Computed values

Calculations on a two-dimensional structure of WMoO6 (strained -1% along both in-plane axes) with r²SCAN (remark: doubtful) yield an E_vac − E_VBM of 8.93 eV.
Calculations on a sheet of GeSe (+1% uniaxial strain in its plane, at right angles to a shortest lattice vector) with DFT-LDA yield an E_vac − E_VBM of 4.46 eV.
With GGA-PBEsol, we obtain for a two-dimensional structure of MoSe2 an E_vac − E_VBM of 5.36 eV.
With DFT-LDA, we obtain for a two-dimensional structure of LaTe2I2 (with the lattice vectors of HfTe2I2) an E_vac − E_VBM of 5.60 eV.
With HSE06@PBE, we obtain for a two-dimensional structure of GeBi2Te4 an E_vac − E_VBM of 5.31 eV.
Calculations on a two-dimensional structure of W2Se3S (strained +1.2% along both in-plane axes) with HSE06@PBE (remark: doubtful) yield an E_vac − E_VBM of 5.30 eV.
Calculations on a sheet of Al6Se5S (+1% biaxial strain in its plane) with GGA-PBEsol yield an E_vac − E_VBM of 5.91 eV.
With GGA-PBE, we obtain for a sheet of Ba5SnO6 (on the lattice of Pb5SnO6) (remark: doubtful) an E_vac − E_VBM of 1.38 eV.
With GGA-PBEsol, we obtain for a two-dimensional structure of SnSe2 (strained +6% along both in-plane axes) an E_vac − E_VBM of 6.43 eV.
With GGA-PBEsol, we obtain for a two-dimensional structure of W2S3Se (+1.5% uniaxial strain along the shortest lattice vector) (remark: doubtful) an E_vac − E_VBM of 5.38 eV.
With GGA-PBEsol, we obtain for a sheet of SnSSe (+1.2% uniaxial strain along a shortest lattice vector) (remark: doubtful) an E_vac − E_VBM of 6.30 eV.
With DFT-LDA, we obtain for a sheet of BiGaTe3 (remark: doubtful) an E_vac − E_VBM of 5.05 eV.
With GGA-PBE, we obtain for a two-dimensional structure of CrCl3 (with the lattice vectors of CrBr3) an E_vac − E_VBM of 6.71 eV.
Calculations on a two-dimensional structure of PbO with HSE yield an E_vac − E_VBM of 5.14 eV.
Calculations on a two-dimensional structure of AlCl3 (strained +2% along both in-plane axes) with HSE06@PBE yield an E_vac − E_VBM of 9.00 eV.
With optB86b-vdW, we obtain for a two-dimensional structure of BiSbSe2Te (strained -1% along both in-plane axes) an E_vac − E_VBM of 5.70 eV.